hexagonal Sr6GaN5 (P63/mcm)
functional: r2SCAN+SOC
remark: The undoped crystal's own electrons and holes change the coefficient by 10 μV/K or more up to 10¹⁹ per cm³ at 600 K and up to 10²⁰ at 900 K, and the second set's often at heavier doping and lower temperature too. Those values, of which some even have their sign reversed, hang on the gap, and on giving electrons and holes the same relaxation time. r2SCAN usually makes a gap too narrow. HSE06 gives these bands a gap of 1.17 eV
a-axis Seebeck coefficient α_a (undoped, T = 300 K): -689 μV/K
a-axis Seebeck coefficient α_a (undoped, T = 600 K): -395 μV/K
a-axis Seebeck coefficient α_a (undoped, T = 900 K): -294 μV/K
thermoelectric power of the undoped crystal parallel to the c axis at room temperature: -770 μV/K
thermoelectric power of the undoped crystal parallel to the c axis at 600 K: -449 μV/K
thermoelectric power of the undoped crystal parallel to the c axis at 900 K: -331 μV/K